Calculated properties

Calculations on NdPtSb in P63mc, no. 186 with PBE yield an E_form of -1.10 eV/atom.